DFT results

TaNbInC [P-3m1]
functional: MS-PBEl
cell volume per atom: 15.6 Å³ per atom

GaAl2P2N [Imm2]
functional: DFT-LDA
remark: without LO-TO splitting
top zone-centre optical mode: 541 cm-1

B1 ZrN, shear strain of +2.25% between the [001] and [110] directions
functional: MACE-MPA-0 (machine-learned potential)
lowest zone-center optical phonon frequency (negative if imaginary): 411.1 cm-1

RbK2H2F [I4/mmm], +0.75% biaxial strain in the (001) plane
functional: hybrid DFT (HSE06)
theoretical smallest direct gap: 4.933 eV

Cd6TeS5 [Cm]
functional: HSE06+D3(BJ)
lowest zone-center optical phonon frequency (negative if imaginary): 46.86 cm-1

body-centered tetragonal ZnO
functional: B1WC
theoretical smallest direct gap: 2.191 eV
experimental value: ZnO (wurtzite, P63mc): band gap 3.2 eV

TaAu [P21/m], on the lattice of VAu
functional: DFT (r2SCAN)
remark: without LO-TO splitting
top zone-centre optical mode: 230 cm-1

Mg2SiO4 [Cmc21]
functional: LC-ωPBE
theoretical VBM–CBM gap: 12.63 eV
experimental value: Mg2SiO4 (forsterite, Pnma): band gap 7.8 eV

YZrAl6 [P-6m2]
functional: DFT (r2SCAN)
remark: doubtful
phonon resistivity ρph perpendicular to c at T = 300 K: 111.8 μΩ·cm
phonon-limited electrical resistivity ρc at 300 K: 27.73 μΩ·cm
EPC constant λ: 0.256
electron mean free path (EMFP) at 300 K: 15.37 nm

Sr5MgSeS5 [Cm]
functional: HISS
remark: doubtful: it includes the strain energy of another functional's geometry
E_mix (ref. Sr5MgS6 and Sr5MgSe6, both C2/m): 4.098 meV/atom

Zr3C2 [R-3m]
functional: DFT (r2SCAN)
mean density of states in a window of roughly ±0.2 eV centred on EF: 0.427 states/eV per atom
direction-averaged ωp: 3.172 eV
ωp (basal plane): 3.497 eV
c-axis Drude plasma frequency: 2.394 eV
product of resistivity and electron mean free path, averaged over directions: 20.82 10⁻¹⁶ Ω m²
ρ0λ within the basal plane: 17.28 10⁻¹⁶ Ω m²

Mg2ZnCd3Se4Te2 [P1]
functional: TASK
theoretical VBM–CBM gap: 2.73 eV

orthorhombic TiPd martensite, -1.2% equibiaxial strain in (100)
functional: HSE12
remark: without LO-TO splitting
top zone-centre optical mode: 254 cm-1

BaPbO3 [C2/m]
functional: DFT (PBEsol)
formation energy per atom: -1.70 eV per atom

Mo5Ru [P4/mmm]
functional: hybrid DFT (HSE06)
theoretical VBM–CBM gap: 0.00 eV

CsKCd2AsP [C2/m]
functional: TM
theoretical VBM–CBM gap: 0.18 eV

Mo5Pt3 [Cmmm]
functional: hybrid DFT (HSE06)
formation energy per atom: -0.19 eV per atom

LaNiGa5 [P4/mmm]
functional: hybrid DFT (HSE06)
bulk modulus B0: 79 GPa

Mg4InGaSb2N8 [Pm]
functional: hybrid DFT (HSE06)
theoretical smallest direct gap: 2.420 eV

ZrPt8 [I4/mmm]
functional: PET-OMat-S (machine-learned potential)
remark: without LO-TO splitting
top zone-centre optical mode: 196 cm-1

B2NP [I-42d], ε_[100] = -1%, uniaxial
functional: M06-SX
theoretical smallest direct gap: 3.378 eV

HfPdNi [I4mm]
functional: DFT (r2SCAN)
formation energy per atom: -0.57 eV per atom

AlGaSb2 [R3m], m/n superlattice, m = 1, n = 1
functional: DFT (PBEsol)
directionally averaged lattice thermal conductivity κL at 300 K: 31.03 W m-1 K-1
lattice thermal conductivity κ⊥ (normal to c) at 300 K: 31.34 W m-1 K-1
κph ∥ c at 300 K: 30.39 W m-1 K-1
average lattice thermal conductivity of the isotopically pure crystal at 300 K: 31.63 W m-1 K-1

HfSSe [P3m1]
functional: HSE12s
theoretical VBM–CBM gap: 1.03 eV

In5As2Sb3 [R3m]
functional: DFT (PBEsol)
isotropic shear modulus μ (Hill approximation): 21.22 GPa
VRH-averaged elastic modulus E: 55.27 GPa
elastic stiffness c11: 78.37 GPa
elastic stiffness c12: 33.40 GPa
elastic stiffness c13: 27.86 GPa
elastic stiffness c33: 84.88 GPa

ScAlN2 [R3m], -3% biaxial strain in the (11-20) plane
functional: DD-PBE0
theoretical VBM–CBM gap: 4.11 eV

AlBN2 [Cm], at 1.5 GPa
functional: PBEsol on HSE06 bands + spin-orbit coupling
isotropic average of the electron mobility at T = 300 K: 148.6 cm² V⁻¹ s⁻¹

AgAlTe2 [P-4m2]
functional: DFT-LDA
me*: 0.09 m_0

BeS [P-3m1]
functional: rev-vdW-DF2
remark: without LO-TO splitting
top zone-centre optical mode: 584 cm-1

Ni2AuSn [Cmcm]
functional: DFT (r2SCAN)
formation energy per atom: -0.05 eV per atom

PNO2H6 [C2/m]
functional: rVV10
d_avg (H site to first-shell neighbours): 1.510 angstrom

Rb2LuGaBr6 [R-3]
functional: hybrid DFT (HSE06)
cell volume per atom: 37.4 Å³ per atom